crystal & symmetry & system & functional & remark & result \\
\hline
SiPb & Iba2 & - & HSE12s & - & mean atomic volume 26.8 A^3/atom \\
Mo₄S₇Te & R3m & - & BLYP & - & mean atomic volume 21.0 A^3/atom \\
K₂PbGeBr₆ & R3 & at 3 GPa & HSE & - & computed E_g (direct) 2.571 eV \\
magnesium thioaluminate & P4̄2m & - & HSE & - & ΔE_f -1.32 eV per atom \\
Rb₂Li₂MgZnSe₄ & C222 & - & r²SCAN+D3(BJ)-ATM & - & ε(0) 8.5 \\
Hg₄CdSe₂Te₃ & Imm2 & +1% biaxial strain in the (010) plane & GGA-PBEsol & - & energy difference ΔE with respect to the unstrained lattice 1.368 meV/atom; average of the two in-plane principal stresses (tension taken as positive) 0.691 GPa \\
CsNdSe2 & R-3m & on the lattice of CsNdS2 & HSE & doubtful & computed band gap 2.30 eV \\
ZnN2F2 & C2/m & at 0.5 GPa & HSE06+D3(BJ) & - & mean atomic volume 13.8 A^3/atom \\